W2MoSi6 in #21, under biaxial strain of +0.8% in the (001) plane by PBE -> strain energy E_s 2.074 meV/atom, average in-plane stress (σ_xx + σ_yy)/2 (tensile > 0) 3.107 GPa
KNaH2S2 in #6, under biaxial strain of -1.5% in the (001) plane by r2SCAN -> strain energy E_s 1.124 meV/atom, average in-plane stress (σ_xx + σ_yy)/2 (tensile > 0) -0.628 GPa
trigonal Te in #152, under biaxial strain of +0.8% in the (0001) plane by r2SCAN+D3(BJ)-ATM -> strain energy E_s 0.302 meV/atom, average in-plane stress (σ_xx + σ_yy)/2 (tensile > 0) 0.173 GPa
Si4C in #8, under biaxial strain of -0.5% in the (0001) plane by Tersoff (force field) -> strain energy E_s 0.589 meV/atom, average in-plane stress (σ_xx + σ_yy)/2 (tensile > 0) -1.209 GPa
ordered Hf0.25Zr0.75O2 in #115, under biaxial strain of +1.5% in the (001) plane by PBE -> strain energy E_s 8.174 meV/atom, average in-plane stress (σ_xx + σ_yy)/2 (tensile > 0) 7.648 GPa
wurtzite GaSb in P63mc, -0.5% uniaxial strain along [11-20] by PBEsol -> strain energy E_s 0.197 meV/atom, longitudinal stress in uniaxial tension (+) or compression (−) -0.414 GPa
Cd4TeS3 in P-43m, +2.4% uniaxial strain along [111], other dimensions held by PET-MAD-S 1.6+D3(BJ) (machine-learned potential) -> strain energy E_s 4.146 meV/atom, longitudinal stress in uniaxial tension (+) or compression (−) 2.001 GPa
InAlPAs in #160, under biaxial strain of +3% in the (0001) plane by r2SCAN -> strain energy E_s 19.53 meV/atom, average in-plane stress (σ_xx + σ_yy)/2 (tensile > 0) 4.109 GPa
Ba3SrTa2O9 in #164, under biaxial strain of -4.5% in the (0001) plane by MACE-MPA-0 (machine-learned potential) -> strain energy E_s 42.81 meV/atom, average in-plane stress (σ_xx + σ_yy)/2 (tensile > 0) -10.27 GPa
orthorhombic MgSiN2 in #33, (010) plane strained biaxially by +1%, remaining dimensions unchanged by PET-OMAD-S (machine-learned potential) -> strain energy E_s 2.441 meV/atom, average in-plane stress (σ_xx + σ_yy)/2 (tensile > 0) 3.617 GPa
Na2CoGeO4 in #31, (100) plane strained biaxially by +2%, remaining dimensions unchanged by SevenNet-l3i5 (machine-learned potential) -> strain energy E_s 5.242 meV/atom, average in-plane stress (σ_xx + σ_yy)/2 (tensile > 0) 2.908 GPa
rhombohedral Al4C3, under uniaxial strain of -1% in the [0001] direction by PBEsol -> strain energy E_s 1.278 meV/atom, longitudinal stress in uniaxial tension (+) or compression (−) -3.607 GPa